First-principles data

* Cs2NaGdAt6 in Fm-3m: r2SCAN+rVV10 Weiss temperature θ_W -1.7 K
* Na4Np3PuS8 in R-3m, no. 166: r2SCAN electron effective mass m* 5.50 m₀
* CaTi2O4 in Cmcm, no. 63: r2SCAN+U Pugh's ductility index (B/G) 1.80, longitudinal sound velocity v_L 8.46 km s⁻¹, transverse wave speed c_T 4.77 km s⁻¹, mean sound speed 5.31 km s⁻¹, Debye temperature θ_D 710 K, κ_min 2.0 W m-1 K-1
* TbBi2O4I in P4/mmm, no. 123: r2SCAN zz component of the Bi electric-field-gradient tensor in its principal axis system -20.4 ×10²¹ V/m², electric field gradient asymmetry η at the bismuth nucleus 0.00, absolute value of eQV_zz/h at the bismuth nucleus 208 MHz, highest zero-field quadrupole resonance frequency of the Bi nuclei 34.6 MHz, zz component of the O electric-field-gradient tensor in its principal axis system 6.73 ×10²¹ V/m², electric field gradient asymmetry η at the oxygen nucleus 0.81
* CuMgO2 in I4_1/amd, no. 141: r2SCAN+U absolute value of eQV_zz/h at the magnesium nucleus 2.91 MHz, highest zero-field quadrupole resonance frequency of the Mg nuclei 0.842 MHz, zz component of the O electric-field-gradient tensor in its principal axis system -4.05 ×10²¹ V/m², electric field gradient asymmetry η at the oxygen nucleus 0.23, absolute value of eQV_zz/h at the oxygen nucleus 2.51 MHz, highest zero-field quadrupole resonance frequency of the O nuclei 0.745 MHz
* YCo3Ni2 in P6/mmm, no. 191: r2SCAN zz component of the Y electric-field-gradient tensor in its principal axis system 8.01 ×10²¹ V/m², electric field gradient asymmetry η at the yttrium nucleus 0.00, zz component of the Co electric-field-gradient tensor in its principal axis system -6.40 ×10²¹ V/m², electric field gradient asymmetry η at the cobalt nucleus 0.66, absolute value of eQV_zz/h at the cobalt nucleus 65.0 MHz, highest zero-field quadrupole resonance frequency of the Co nuclei 13.3 MHz
* TlBr2F in C2/m, no. 12: HSE06 calculated lowest direct bandgap 2.73 eV, bandgap calculated with spin–orbit coupling (SOC) 2.52 eV, calculated minimum direct band gap with spin-orbit coupling 2.68 eV
* HfPd9Al2 in P4/mmm, no. 123: r2SCAN number of electrons in occupied 5d states per Hf atom 2.7, normalized first moment of the occupied Hf 5d projected density of states about E_F -3.11 eV, number of electrons in occupied 4d states per Pd atom 9.3, normalized first moment of the occupied Pd 4d projected density of states about E_F -2.88 eV, number of electrons in occupied 3p states per Al atom 1.9, normalized first moment of the occupied Al 3p projected density of states about E_F -3.87 eV
* Ni2RhZn4 in I4/mmm: r2SCAN bulk modulus B 147 GPa
* EuGa2Se2S2 in Cccm, no. 66: r2SCAN+rVV10 volume 24.3 A^3/atom
* Heusler HoCu2In: r2SCAN volume-specific absorption cross-section σ_abs/V of a small sphere in H₂O (400–700 nm) 17 μm²/μm³, volume-specific absorption cross-section σ_abs/V of a small sphere in H₂O (700–1350 nm) 6.6 μm²/μm³
* Sc5RuAl4 in P4/mmm, no. 123: r2SCAN real part ε_1 of the complex permittivity for 633 nm light 2.3, imaginary part of the dielectric constant at a wavelength of 633 nm 30
* MgTi2Ir5B2 in P4/mbm, no. 127: r2SCAN NN Ir–B separation 2.15 Å, NN Mg–Ir separation 2.61 Å, NN Ti–B separation 2.61 Å
* TaMnGe in Pnma, no. 62: r2SCAN heat of formation -0.34 eV/atom
* Ag5AsSe6 in C2/m, no. 12: r2SCAN normalized first moment of the occupied Se 4p projected density of states about E_F -3.07 eV
* RhV3S6 in P-1, no. 2: r2SCAN logarithmic volume derivative of the magnetic moment 0.97, incompressibility K 80.4 GPa
* LaZnGa4 in Cmcm, no. 63: r2SCAN mean La Bader volume 22.4 Å^3, mean Zn Bader volume 16.1 Å^3, mean Ga Bader volume 19.9 Å^3
* Mg5Au4Ga in P4/mmm, no. 123: r2SCAN shear modulus 30.5 GPa, tensile modulus 81.5 GPa, Poisson's coefficient ν 0.33, ρ 9.18 g/cm³, incompressibility K 81.8 GPa, universal anisotropy factor A_U 2.6
* Sc3Cu4Ge2Si2 in Immm, no. 71: r2SCAN real part ε_1 of the complex permittivity for 633 nm light 10, imaginary part of the dielectric constant at a wavelength of 633 nm 21
* Ni4AuZn5 in P4/mmm, no. 123: r2SCAN stiffness matrix element C11 237 GPa, stiffness matrix element C12 103 GPa, stiffness matrix element C13 146 GPa, stiffness matrix element C33 171 GPa, stiffness matrix element C44 68.6 GPa, stiffness matrix element C66 67.4 GPa
* Pd14AgTe in Amm2, no. 38: r2SCAN net spin magnetisation including spin-orbit coupling 1.92 μB per formula unit
* LiBa3OsO6 in R-3c, no. 167: r2SCAN heat of formation -2.39 eV/atom
* PtTiS4 in P2/m, no. 10: r2SCAN+rVV10 electron effective mass perpendicular to the bc plane 0.42 m₀, electron effective mass along the b axis 0.88 m₀, electron effective mass along c 3.6 m₀
* NaPb2InI6 in R3, no. 146: r2SCAN+rVV10 zz component of the Na electric-field-gradient tensor in its principal axis system 0.055 ×10²¹ V/m², electric field gradient asymmetry η at the sodium nucleus 0.00, absolute value of eQV_zz/h at the sodium nucleus 0.138 MHz, highest zero-field quadrupole resonance frequency of the Na nuclei 0.069 MHz, zz component of the In electric-field-gradient tensor in its principal axis system 1.07 ×10²¹ V/m², electric field gradient asymmetry η at the indium nucleus 0.00
* Nb5Ge3C in P63/mcm: r2SCAN bulk modulus B 194 GPa
* Ti2NiIrCu2Ga2 in P-4m2: r2SCAN NN Cu–Ga separation 2.54 Å, NN Ni–Ga separation 2.54 Å, NN Ti–Cu separation 2.58 Å, NN Ti–Ni separation 2.58 Å, NN Ti–Ir separation 2.61 Å
* Al19CrO30 in P1, no. 1: r2SCAN+U stiffness matrix element C45 3.2 GPa, stiffness matrix element C46 2.5 GPa, stiffness matrix element C56 20.5 GPa
* Rb2CuVBr6 in P-3m1: r2SCAN+U+rVV10 density of states at the Fermi level 0.14 per eV per atom
* NiPd2Sb2 in Ibam, no. 72: r2SCAN (remark: metallic, and in good metals electrons carry most of the heat) Pugh's ductility index (B/G) 2.93, longitudinal sound velocity v_L 4.19 km s⁻¹, transverse wave speed c_T 2.03 km s⁻¹, mean sound speed 2.28 km s⁻¹, Debye temperature θ_D 260 K, κ_min 0.67 W m-1 K-1
* anticotunnite Rb2S: r2SCAN+rVV10 zz component of the S electric-field-gradient tensor in its principal axis system 0.78 ×10²¹ V/m², electric field gradient asymmetry η at the sulfur nucleus 0.78, absolute value of eQV_zz/h at the sulfur nucleus 1.31 MHz, highest zero-field quadrupole resonance frequency of the S nuclei 0.720 MHz
* CaYRhPd in P4mm, no. 99: r2SCAN interband part of Im ε(ω) at a photon energy of 3 eV 6.9, interband part of Im ε(ω) at a photon energy of 5 eV 7.5
* Ta4Co5Sb5 in I-4, no. 82: r2SCAN hole effective mass in the ab plane 3.4 m₀, hole effective mass along c 1.6 m₀